Simulation summary

- Zr-Ni compound Zr2Ni [I4/mmm, no. 139], (110)-oriented surface, spin-restricted: r2SCAN workfunction 3.6 eV
- Ba-Rh compound Ba2Rh [Fm-3m, no. 225], (311)-oriented surface: r2SCAN+rVV10 workfunction 2.4 eV
- (11-20) NiAs-type PtSb surface: PBE workfunction 4.6 eV
- CsKCu4Si2 [P63/mmc], (0001) surface: r2SCAN+rVV10 workfunction 1.6 eV